r2SCAN predicts that L10 NiFe (P4/mmm) (started as P4/mmm) (remark: doubtful: it includes the strain energy of another functional's geometry) has a formation energy of -0.10 eV per atom. PET-MAD-S 1.6 (machine-learned potential) predicts that TiNbAl6 (C2/m) has a formation energy of -0.46 eV per atom. rSCAN predicts that CdRuP2 (R3m) (remark: doubtful: it includes the strain energy of another functional's geometry) has a formation energy of 0.01 eV per atom. SevenNet-0 (machine-learned potential) gives Pb2BiNbO6 (Amm2) a formation energy of -1.66 eV per atom. PET-OMat-S (machine-learned potential) gives ThSbTe (P4/nmm) a formation energy of -1.05 eV per atom. PBE predicts that LaTaO4 (P-4m2) has a formation energy of -2.88 eV per atom. PET-OMat-S (machine-learned potential) gives a 2D slab of HfSeTe a formation energy of -1.08 eV per atom. revTPSS predicts that Zr2Ti2VN5 (R3m) (remark: doubtful: it includes the strain energy of another functional's geometry) has a formation energy of -1.62 eV per atom. MACE-MPA-0 (machine-learned potential) gives TiP (Fm-3m) a formation energy of -1.14 eV per atom. In the lab, TiP (hexagonal, P63/mmc) shows a formation enthalpy of -283 kJ/mol (298 K). SevenNet-l3i5 (machine-learned potential) gives BaPbN2C2S2Cl2 (Pm) a formation energy of -0.75 eV per atom. vdW-DF predicts that ScB3N4 (Pmm2) (remark: doubtful: it includes the strain energy of another functional's geometry) has a formation energy of -0.70 eV per atom. MACE-MPA-0 (machine-learned potential) gives Sr2ZrTiO6 (Amm2) (started as Amm2) a formation energy of -3.31 eV per atom.